rev-vdW-DF2//r2SCAN+rVV10 predicts that the removal of one surface atom as Ni(g) on initially bare NiAl(110), after adsorbing 4.3 Br per nm² (0.92 nm² cell) (remark: not checked against measurements; an upper bound) has a removal energy of the most easily removed site found, with surface species providing any ligands of 5.57 eV.
rev-vdW-DF2//r2SCAN+rVV10 gives the removal of one surface atom as InBr3(g) on initially bare bixbyite In2O3(111), after adsorbing 6.8 HBr per nm² (1.78 nm² cell) (remark: not checked against measurements; a rebuilt layer, which a real surface needn't reach; an upper bound) a removal energy of the most easily removed site found, with surface species providing any ligands of 1.69 eV.
rev-vdW-DF2//r2SCAN+rVV10 predicts that the removal of one surface atom as CF(g) on bare 2×1-reconstructed diamond(100), dimers symmetric, following fluorine adsorption to 4.0 × 10¹⁴ cm⁻² (1.01 nm² cell) (remark: not checked against measurements; an upper bound; its electronic state is in doubt; r2SCAN+rVV10's magnetism here may be an artefact) has a removal energy of the most easily removed site found, with surface species providing any ligands of 8.53 eV.
r2SCAN+rVV10 gives the removal of one surface atom as Ir(g) on initially clean Ir(111) after adsorption of 7.9 S atoms per nm² (0.76 nm² cell) (remark: not checked against measurements; an upper bound) a removal energy of the most easily removed site found, with surface species providing any ligands of 8.57 eV.
RPBE//r2SCAN+rVV10 gives the removal of one surface atom as H2O(g) on fluorinated monoclinic ZrO<sub>2</sub>(001) with 7.5 bridging fluorine atoms per nm², after adsorbing 5.6 HF molecules per nm² (1.07 nm² cell) (remark: not checked against measurements; a rebuilt layer, which a real surface needn't reach; an upper bound) a removal energy of the most easily removed site found, with surface species providing any ligands of 0.17 eV.
r2SCAN+rVV10 gives the removal of one surface atom as SiCl4(g) on Cl-exchanged Si(111):H (one H per top Si atom) with 7.8 H per nm² converted to Cl (1.15 nm² cell) (remark: not checked against measurements; an upper bound) a removal energy of the most easily removed site found, with surface species providing any ligands of 6.40 eV.
rev-vdW-DF2//r2SCAN+rVV10 predicts that the removal of one surface atom as ZnF2(g) on hydroxylated wurtzite ZnO(0001), with 5.6 bridging OH per nm², after adsorbing 1.8 HF per nm² (1.08 nm² cell) (remark: not checked against measurements; a rebuilt layer, which a real surface needn't reach; an upper bound; the polar slab has an unscreened field) has a removal energy of the most easily removed site found, with surface species providing any ligands of 4.24 eV.
RPBE//r2SCAN+rVV10 predicts that the removal of one surface atom as HfF4(g) on restructured clean m-HfO<sub>2</sub>(001) after substituting 2 F for each of 5.7 O atoms per nm² (1.05 nm² cell) (remark: not checked against measurements; an upper bound) has a removal energy of the most easily removed site found, with surface species providing any ligands of 2.07 eV.
rev-vdW-DF2//r2SCAN+rVV10 predicts that the removal of one surface atom as NO(g) on TiN(100), starting from the clean surface, with 2.8 N per nm² each exchanged for 2 O (0.71 nm² cell) (remark: not checked against measurements; a rebuilt layer, which a real surface needn't reach; an upper bound) has a removal energy of the most easily removed site found, with surface species providing any ligands of 7.60 eV.
RPBE//r2SCAN+rVV10 gives the removal of one surface atom as In(g) on initially bare InP(110), after adsorbing 10.9 F per nm² (1.47 nm² cell) (remark: not checked against measurements; a rebuilt layer, which a real surface needn't reach; an upper bound) a removal energy of the most easily removed site found, with surface species providing any ligands of 3.87 eV.
RPBE//r2SCAN+rVV10 gives the removal of one surface atom as Al(g) on initially clean Al(111) after adsorption of 3.6 S atoms per nm² (0.83 nm² cell) (remark: not checked against measurements; an upper bound) a removal energy of the most easily removed site found, with surface species providing any ligands of 3.82 eV.
rev-vdW-DF2//r2SCAN+rVV10 predicts that the removal of one surface atom as Pd(g) on initially clean Pd(110) after adsorption of 1.2 Cl atoms per nm² (0.86 nm² cell) (remark: not checked against measurements; an upper bound; its electronic state is in doubt; r2SCAN+rVV10's magnetism here may be an artefact) has a removal energy of the most easily removed site found, with surface species providing any ligands of 4.24 eV.